Simulation summary

TM gives La2FeRhGe4 in Amm2 (remark: doubtful: it includes the strain energy of another functional's geometry) a formation energy of -0.8 eV per atom.
DFT (LDA) gives CdSnZn2Te4 in I-4 (remark: doubtful: it includes the strain energy of another functional's geometry) a formation energy of -0.2 eV per atom.
SG4 predicts that BaGaGeF in P4/nmm has a formation energy of -1.7 eV per atom.
MACE-MPA-0 (machine-learned potential) predicts that CrInTe4 in P2/m has a formation energy of -0.2 eV per atom.
DFT (PBEsol) gives Pt6FeCo5 in Immm a formation energy of 0.1 eV per atom.
DFT (PBEsol) predicts that Au4MnTe4 in I-42m has a formation energy of 0.0 eV per atom.
MACE-MPA-0 (machine-learned potential) predicts that WMo11 in Immm has a formation energy of 0.0 eV per atom.
PET-MAD-S 1.6 (machine-learned potential) predicts that Ga6AlAs6Sb in R3m has a formation energy of -0.4 eV per atom.
r²SCAN+rVV10 gives ZnWO4 in C2/c a formation energy of -2.1 eV per atom. Measurements on ZnWO4 (P2/c) find a formation enthalpy of -1235 kJ/mol (298 K).
DFT (LDA) predicts that Rb2BaZn2S4 in C2/m (remark: doubtful: it includes the strain energy of another functional's geometry) has a formation energy of -1.3 eV per atom.
SevenNet-0 (machine-learned potential) predicts that Dy4SnSiS2 in I-4m2 has a formation energy of -1.4 eV per atom.
DFT (PBEsol) gives SrSnTi2O6 in R3 a formation energy of -2.8 eV per atom.